DFT results

CaTe (P63/mmc), (10-11) surface; r2SCAN (remark: may be polar); surface energy per unit area: 0.61 J/m2
SrCl2F4 (Fddd), (110) surface plane; r2SCAN; surface energy per unit area: 0.19 J/m2
K4AgAu (I422), (332) surface; PBEsol; surface energy per unit area: 0.10 J/m2
Ru5Si3 (Pbam), (041) surface plane; r2SCAN; surface energy per unit area: 2.18 J/m2
Bi2PTe3IBr2 (P31m), (0001) surface plane; r2SCAN+rVV10 (remark: may be polar); surface energy per unit area: 0.18 J/m2
Au3FeCo2O6 (C2/m), (13-1) surface plane; r2SCAN+U; surface energy per unit area: 0.99 J/m2
HfTiC2 (R-3m), (10-14) surface; r2SCAN; surface energy per unit area: 1.77 J/m2
La2Si2As2P3H (P21), (10-1) surface plane; PBEsol; surface energy per unit area: 0.67 J/m2
Cs3AsTe3 (P21/c), (111) surface plane; r2SCAN+rVV10; surface energy per unit area: 0.24 J/m2
CuC2H6SeCl (P21/c), (10-2) surface; r2SCAN+rVV10; surface energy per unit area: 0.24 J/m2
GaCd2Mg4Li (I4/mcm), (001) surface plane; r2SCAN; surface energy per unit area: 0.67 J/m2
CuAu-ordered InGaP2 (P-4m2), (112) surface; r2SCAN; surface energy per unit area: 0.77 J/m2
Cd2Se3S (P21), (001) surface plane; r2SCAN; surface energy per unit area: 0.27 J/m2
braggite Pt3PdS4, (101) surface plane; r2SCAN; surface energy per unit area: 1.14 J/m2
In4CdAg3 (P1), (010) surface plane; r2SCAN+rVV10; surface energy per unit area: 0.78 J/m2
LaPtGe2 (Immm), (031) surface; r2SCAN; surface energy per unit area: 1.15 J/m2